Calculated properties

* ordered Cd$_{0.5}$Hg$_{0.5}$S$_{0.5}$Te$_{0.5}$ (11$\bar{2}$0) [P3m1], 8.7 Å film: HSE06 electron affinity 4.14 eV
* AlS, freestanding sheet: r2SCAN+D3(BJ) electron affinity 3.87 eV
* GeN$_{2}$OSi, (100) slab, about 10 Å thick (on the ordered crystal's own axes), with Sb for the outermost N: PBE0@PBE electron affinity 2.62 eV
* ordered In$_{0.5}$Ga$_{0.5}$Se [P6$_{3}$mc], freestanding sheet, 2 layers: HSE06@PBE (remark: doubtful) electron affinity 4.09 eV
* CSSiZn (11$\bar{2}$0) [R3m], 9.9 Å film: HSE06@PBE electron affinity 3.61 eV
* O$_{2}$Si, (0001) slab, about 7 Å thick, with S for the outermost O: PBE0@PBE electron affinity 3.51 eV
* ordered Ga$_{0.5}$In$_{0.5}$As$_{0.5}$Sb$_{0.5}$ (11$\bar{2}$0) [P3m1], 6.6 Å film: PBE electron affinity 4.27 eV
* AsLiSe$_{2}$ (110) [C2/m], 10.9 Å film: HSE06+D3(BJ) electron affinity 4.53 eV
* CdTe, (10-10) film, about 12 Å thick, with Se for the outermost Te: LDA electron affinity 4.68 eV
* In3Ga2P4As [R3m], (11-20) surface, 4.1 Å film: PBEsol electron affinity 3.54 eV
* Sb$_{2}$Se$_{3}$ [Pnma], freestanding sheet, 1 layer: PBE+D3 electron affinity 4.44 eV [measured: Sb2Se3 (Pnma): electron affinity = 4.15 eV]
* zinc-blende AsB (110), 6.8 Å film: LAK electron affinity 4.65 eV
* CsP$_{2}$S$_{6}$Tl (100) [Imm2], 7.1 Å film: PBEsol electron affinity 3.90 eV
* ordered SnS$_{0.5}$Se$_{1.5}$ [P2$_{1}$/m], freestanding sheet, 2 layers: r2SCAN+D3(BJ) electron affinity 5.21 eV
* wurtzite CdS [P63mc], (11-20) surface, 4.2 Å film: HSE06@PBE electron affinity 3.62 eV [measured: CdS (P63mc): electron affinity = 4.5 eV (n-type)]
* LuNbO4 [I41/amd], (110) surface, 7.6 Å film: PBEsol electron affinity 3.83 eV